Simulation summary

TiN(100) (clean surface), reaction [C2H5S]* + Ru(EtCp)2 → EtCp* + [C2H5S]Ru(EtCp) (Ru(EtCp)2 = bis(ethylcyclopentadienyl)ruthenium) at a full inhibitor layer of ethanethiol (bound by EtSH → C2H5S* + ½ H2; 5.0 per nm²), less one molecule per cell,, 1.78 nm² cell, gas at 10 Pa by transition-state theory on optB88-vdW//r2SCAN+rVV10 (remark: not checked against measurements; from a constrained structure, not a true saddle; with estimated vibrations) → log10 of the net rate per site in s⁻¹, ignoring competing reactions (150 °C) -26.9, log10 of the net rate per site in s⁻¹, ignoring competing reactions (250 °C) -21.1, log10 of the net rate per site in s⁻¹, ignoring competing reactions (350 °C) -17.1
bare Ru(0001), reaction [C4H9S]* + CoCp2 → C5H5* + [C4H9S]Co(C5H5) (CoCp2 = bis(cyclopentadienyl)cobalt) at a full inhibitor layer of butanethiol (bound by BuSH → C4H9S* + ½ H2; 5.7 per nm²), less one molecule per cell,, 1.57 nm² cell, gas at 10 Pa by transition-state theory on r2SCAN+rVV10 (remark: not checked against measurements; from a constrained structure, not a true saddle; the separated products may be too high; the true top may be higher; with estimated vibrations) → log10 of the net rate per site in s⁻¹, ignoring competing reactions (150 °C) -17.1, log10 of the net rate per site in s⁻¹, ignoring competing reactions (250 °C) -14.0, log10 of the net rate per site in s⁻¹, ignoring competing reactions (350 °C) -11.9
monoclinic HfO2(-111) chlorinated to 2.3 Cl/nm² at terminal sites and 6.9 Cl/nm² at bridging sites, reaction Ru(tmm)(CO)3 → Ru(tmm)(CO)2* + CO (Ru(tmm)(CO)3 = tricarbonyl(trimethylenemethane)ruthenium), 1.31 nm² cell, gas at 10 Pa by transition-state theory on rev-vdW-DF2//r2SCAN+rVV10 (remark: this method missed its lab check on sticking probabilities; includes the strain of a crowded layer) → log10 of the net rate per site in s⁻¹, ignoring competing reactions (150 °C) -16.5, log10 of the net rate per site in s⁻¹, ignoring competing reactions (250 °C) -13.2, log10 of the net rate per site in s⁻¹, ignoring competing reactions (350 °C) -10.9, log10 of the net rate per site in s⁻¹, ignoring competing reactions (450 °C) -9.2
bare W(110), reaction Ta(NMe2)5 → Ta(NMe2)4* + NMe2* (Ta(NMe2)5 = pentakis(dimethylamido)tantalum) at a full inhibitor layer of butanethiol (bound by BuSH → C4H9S* + ½ H2; 6.1 per nm²), 1.48 nm² cell, gas at 10 Pa by transition-state theory on rev-vdW-DF2//r2SCAN+rVV10 (remark: not checked against measurements; a surface atom is drawn up, over an unknown barrier; from a constrained structure, not a true saddle; its electronic state is in doubt; the final products' energy is unknown; with estimated vibrations) → log10 of the net rate per site in s⁻¹, ignoring competing reactions (150 °C) -130.4, log10 of the net rate per site in s⁻¹, ignoring competing reactions (250 °C) -106.6, log10 of the net rate per site in s⁻¹, ignoring competing reactions (350 °C) -90.5
amorphous SiO2 with 4.1 OH per nm², reaction [C2H3O2]* + CoCp(CO)2 → [C2H3O2]Co(C5H5)(CO)* + CO (CoCp(CO)2 = dicarbonyl(cyclopentadienyl)cobalt) at a full inhibitor layer of acetic acid (bound by AcOH + OH* → C2H3O2* + H2O; 3.4 per nm²), 1.45 nm² cell, gas at 10 Pa by transition-state theory on r2SCAN+rVV10 (remark: not checked against measurements; an unconfirmed saddle; one patch of a glass that a learned potential made; the slab has a lower form; with estimated vibrations) → log10 of the net rate per site in s⁻¹, ignoring competing reactions (150 °C) -17.1, log10 of the net rate per site in s⁻¹, ignoring competing reactions (250 °C) -13.5, log10 of the net rate per site in s⁻¹, ignoring competing reactions (350 °C) -11.2
bare Cu(111), reaction Ta(NtBu)(NMe2)3 → Ta(NtBu)(NMe2)2* + NMe2* (Ta(NtBu)(NMe2)3 = (tert-butylimido)tris(dimethylamido)tantalum) at a full inhibitor layer of aniline (bound by aniline → C6H6N* + ½ H2; 5.4 per nm²), less one molecule per cell,, 1.48 nm² cell, gas at 10 Pa by transition-state theory on rev-vdW-DF2//r2SCAN+rVV10 (remark: not checked against measurements; a surface atom is drawn up, over an unknown barrier; from a constrained structure, not a true saddle; the final products' energy is unknown; the inhibitors move aside, over an unknown barrier; with estimated vibrations) → log10 of the net rate per site in s⁻¹, ignoring competing reactions (150 °C) -34.4, log10 of the net rate per site in s⁻¹, ignoring competing reactions (250 °C) -28.9, log10 of the net rate per site in s⁻¹, ignoring competing reactions (350 °C) -25.1